Calculations on free holes in ReBaH₉ (P6₃/mmc, hexagonal) with r2SCAN + spin-orbit coupling yield a (PF/τ)_max (600 K, abs(S) ≥ 100 μV/K) of 14 ×10¹⁰ W/(m K² s).
Calculations on free carriers (electrons) in trigonal Ge₂Sb₂Te₅ with HSE06 + spin-orbit coupling yield a (PF/τ)_max (300 K, abs(S) ≥ 100 μV/K) of 4.3 ×10¹⁰ W/(m K² s).
With HSE06 + spin-orbit coupling, we obtain for free carriers (electrons) in NiTa₂Se₇ (C2/m, monoclinic) a maximum PF/τ at 300 K of 1.9 ×10¹⁰ W/(m K² s) and a maximum PF/τ at 600 K of 4.9 ×10¹⁰ W/(m K² s).
With r2SCAN + spin-orbit coupling, we obtain for free holes in In₂O₃ (Pnma, orthorhombic) (remark: The undoped crystal's own electrons and holes change the coefficient by 10 μV/K or more up to 10¹⁸ per cm³ at 600 K and up to 10¹⁹ at 900 K, and the second set's often at heavier doping and lower temperature too. Those values, of which some even have their sign reversed, hang on the gap, and on giving electrons and holes the same relaxation time. r2SCAN usually makes a gap too narrow. HSE06 gives these bands a gap of 1.68 eV) a maximum PF/τ at 900 K of 26 ×10¹⁰ W/(m K² s).
Calculations on free holes in AlInSr₂S₅ (Cmc2₁, orthorhombic) with r2SCAN + spin-orbit coupling yield a maximum PF/τ at 900 K of 28 ×10¹⁰ W/(m K² s).
Calculations on holes in CaTa2O3(PO4)2 (C2/c) with HSE06 + spin-orbit coupling yield a maximum PF/τ at 600 K of 8.3 ×10¹⁰ W/(m K² s) and a maximum PF/τ at 900 K of 12 ×10¹⁰ W/(m K² s).
Calculations on electrons in LaCuSn (P63/mmc) with HSE06 + spin-orbit coupling yield a maximum PF/τ at 600 K of 5.7 ×10¹⁰ W/(m K² s).
With r2SCAN + spin-orbit coupling, we obtain for free holes in ZnY₂O₄ (C2/m, monoclinic) a maximum PF/τ at 900 K of 21 ×10¹⁰ W/(m K² s).
With r2SCAN + spin-orbit coupling, we obtain for free holes in MoW₃Te₈ (P6̄m2, hexagonal) (remark: The undoped crystal's own electrons and holes change the coefficient by 10 μV/K or more up to 10¹⁸ per cm³ at 600 K and up to 10¹⁹ at 900 K, and the second set's often at heavier doping and lower temperature too. Those values hang on the gap, and on giving electrons and holes the same relaxation time. r2SCAN usually makes a gap too narrow) a maximum PF/τ at 300 K of 5.4 ×10¹⁰ W/(m K² s), a maximum PF/τ at 600 K of 12 ×10¹⁰ W/(m K² s) and a maximum PF/τ at 900 K of 23 ×10¹⁰ W/(m K² s).
Calculations on free carriers (electrons) in In₂Zn₃S₆ (P3m1, trigonal) with r2SCAN + spin-orbit coupling (remark: The undoped crystal's own electrons and holes change the coefficient by 10 μV/K or more up to 10¹⁸ per cm³ at 600 K and up to 10¹⁹ at 900 K, and the second set's often at heavier doping and lower temperature too. Those values hang on the gap, and on giving electrons and holes the same relaxation time. r2SCAN usually makes a gap too narrow. HSE06 gives these bands a gap of 0.74 eV) yield a maximum PF/τ at 300 K of 4.3 ×10¹⁰ W/(m K² s), a maximum PF/τ at 600 K of 12 ×10¹⁰ W/(m K² s) and a maximum PF/τ at 900 K of 20 ×10¹⁰ W/(m K² s).
With HSE06 + spin-orbit coupling, we obtain for free holes in MgBi₂Se₄ (R3̄m, rhombohedral) a maximum PF/τ at 600 K of 9.6 ×10¹⁰ W/(m K² s) and a maximum PF/τ at 900 K of 29 ×10¹⁰ W/(m K² s).
With HSE06 + spin-orbit coupling, we obtain for free carriers (electrons) in CuZrSiAs (P4/nmm, tetragonal) a maximum PF/τ at 600 K of 3.6 ×10¹⁰ W/(m K² s) and a maximum PF/τ at 900 K of 6.2 ×10¹⁰ W/(m K² s).
With r2SCAN + spin-orbit coupling, we obtain for free holes in TaO₂ (I4₁/a, tetragonal) (remark: The undoped crystal's own electrons and holes change the coefficient by 10 μV/K or more up to 10¹⁹ per cm³ at 600 K and up to 10²⁰ at 900 K, and the second set's often at heavier doping and lower temperature too. Those values, of which some even have their sign reversed, hang on the gap, and on giving electrons and holes the same relaxation time. r2SCAN usually makes a gap too narrow. HSE06 gives these bands a gap of 1.32 eV; The holes are so heavy that they may hop rather than move in bands, which the calculation assumes) a maximum PF/τ at 300 K of 8.1 ×10¹⁰ W/(m K² s), a maximum PF/τ at 600 K of 18 ×10¹⁰ W/(m K² s) and a maximum PF/τ at 900 K of 22 ×10¹⁰ W/(m K² s).
With r2SCAN + spin-orbit coupling, we obtain for electrons in Ba2Ge (Pnma) (remark: The undoped crystal's own electrons and holes change the coefficient by 10 μV/K or more up to 10¹⁸ per cm³ at 300 K, up to 10¹⁹ at 600 K and up to 10²⁰ at 900 K, and the second set's often at heavier doping and lower temperature too. Those values hang on the gap, and on giving electrons and holes the same relaxation time. r2SCAN usually makes a gap too narrow. HSE06 gives these bands a gap of 0.33 eV) a (PF/τ)_max (900 K, abs(S) ≥ 100 μV/K) of 17 ×10¹⁰ W/(m K² s).
With HSE06 + spin-orbit coupling, we obtain for free holes in CuNa₂P (Cmcm, orthorhombic) a (PF/τ)_max (300 K, abs(S) ≥ 100 μV/K) of 3.8 ×10¹⁰ W/(m K² s).
Calculations on free carriers (electrons) in MoW₃Se₆S₂ (P3m1, trigonal) with HSE06 + spin-orbit coupling yield a (PF/τ)_max (900 K, abs(S) ≥ 100 μV/K) of 12 ×10¹⁰ W/(m K² s).
With HSE06 + spin-orbit coupling, we obtain for free holes in InKRb₂F₆ (I4/m, tetragonal) (remark: The holes are so heavy that they may hop rather than move in bands, which the calculation assumes) a maximum PF/τ at 300 K of 24 ×10¹⁰ W/(m K² s), a maximum PF/τ at 600 K of 22 ×10¹⁰ W/(m K² s) and a maximum PF/τ at 900 K of 18 ×10¹⁰ W/(m K² s).
Calculations on free carriers (electrons) in CaAl2Si2-type Cd₂BaAs₂ with HSE06 + spin-orbit coupling yield a maximum PF/τ at 300 K of 5.9 ×10¹⁰ W/(m K² s), a maximum PF/τ at 600 K of 18 ×10¹⁰ W/(m K² s) and a maximum PF/τ at 900 K of 44 ×10¹⁰ W/(m K² s).
With HSE06 + spin-orbit coupling, we obtain for free carriers (electrons) in In₂Bi₄S₉ (P3̄c1, trigonal) a maximum PF/τ at 300 K of 5.0 ×10¹⁰ W/(m K² s), a maximum PF/τ at 600 K of 11 ×10¹⁰ W/(m K² s) and a maximum PF/τ at 900 K of 15 ×10¹⁰ W/(m K² s).
With r2SCAN + spin-orbit coupling, we obtain for free holes in Al₂GaCu₃Se₆ (C2, monoclinic) (remark: The undoped crystal's own electrons and holes change the coefficient by 10 μV/K or more up to 10¹⁸ per cm³ at 900 K, and the second set's often at heavier doping and lower temperature too. Those values hang on the gap, and on giving electrons and holes the same relaxation time. r2SCAN usually makes a gap too narrow. HSE06 gives these bands a gap of 1.87 eV) a maximum PF/τ at 300 K of 11 ×10¹⁰ W/(m K² s), a maximum PF/τ at 600 K of 33 ×10¹⁰ W/(m K² s) and a maximum PF/τ at 900 K of 48 ×10¹⁰ W/(m K² s).
With r2SCAN + spin-orbit coupling, we obtain for free holes in Bi₄Te₅Se (C2/m, monoclinic) (remark: The undoped crystal's own electrons and holes change the coefficient by 10 μV/K or more up to 10²¹ per cm³ at 300 K, up to 10²¹ at 600 K and up to 10²¹ at 900 K, and the second set's often at heavier doping and lower temperature too. Those values, of which some even have their sign reversed, hang on the overlap, and on giving electrons and holes the same relaxation time. r2SCAN can close a real gap. HSE06 gives these bands no gap) a maximum PF/τ at 300 K of 2.6 ×10¹⁰ W/(m K² s).
Calculations on free holes in Mo₂WSe₂S₄ (P3m1, trigonal) with r2SCAN + spin-orbit coupling (remark: The undoped crystal's own electrons and holes change the coefficient by 10 μV/K or more up to 10¹⁹ per cm³ at 900 K, and the second set's often at heavier doping and lower temperature too. Those values hang on the gap, and on giving electrons and holes the same relaxation time. r2SCAN usually makes a gap too narrow. HSE06 gives these bands a gap of 1.08 eV) yield a (PF/τ)_max (600 K, abs(S) ≥ 100 μV/K) of 15 ×10¹⁰ W/(m K² s).
With HSE06 + spin-orbit coupling, we obtain for free holes in Bi₂Sb₂Te₃Se₃ (R3m, rhombohedral) a (PF/τ)_max (300 K, abs(S) ≥ 100 μV/K) of 7.9 ×10¹⁰ W/(m K² s).
With r2SCAN + spin-orbit coupling, we obtain for holes in LaAuGe (P63mc) (remark: The undoped crystal's own electrons and holes change the coefficient by 10 μV/K or more up to 10²⁰ per cm³ at 300 K, up to 10²⁰ at 600 K and up to 10²¹ at 900 K, and the second set's often at heavier doping and lower temperature too. Those values, of which some even have their sign reversed, hang on the overlap, and on giving electrons and holes the same relaxation time. r2SCAN can close a real gap) a maximum PF/τ at 600 K of 2.9 ×10¹⁰ W/(m K² s).